Simulation summary

The (11-21) surface of ScCo3Si2 [P6/mmm] (ending in half a plane of Co over ScCo2Si2) was studied in DFT-r2SCAN, where its direction-averaged surface stress (tensile positive) equals 2.6 N/m.
Within DFT-r2SCAN, the (0001) surface of ilmenite silver antimonate (top layer Ag, then 3 O) is found to have a direction-averaged surface stress (tensile positive) of -1.5 N/m.
The (1 1 1) surface of L12 Fe3Pt [Pm-3m] (top layer Fe3Pt, then Fe3Pt) was studied in DFT-r2SCAN, where its direction-averaged surface stress (tensile positive) equals 2.3 N/m.
The (1 1 1) surface of NaAg2 intermetallic [Fd-3m] (top layer a half-occupied layer of Ag, then Na) was studied in DFT-r2SCAN, where its direction-averaged surface stress (tensile positive) equals 0.7 N/m.
Within DFT-r2SCAN, the (2 1 1) surface of Mg13Al14 intermetallic [Im-3m] (top layer Al, then Mg2Al2) is found to have a direction-averaged surface stress (tensile positive) of 0.8 N/m.
The (0 1 -1) surface of Co2P3O10 [P-1] (top layer O, then Co2O3) was studied in r2SCAN+U, where its direction-averaged surface stress (tensile positive) equals 0.4 N/m.
Within DFT-r2SCAN, the (0 1 0) surface of lanthanum gallium nitride La2GaN3 [C2/c] (top layer a half-occupied layer of Ga4N2, then La2N3) is found to have a direction-averaged surface stress (tensile positive) of 1.3 N/m.
Within DFT-r2SCAN, the (1 1 0) surface of IrSn4 intermetallic [Ccce] (top layer Sn, then Sn and Ir) is found to have a direction-averaged surface stress (tensile positive) of -0.1 N/m.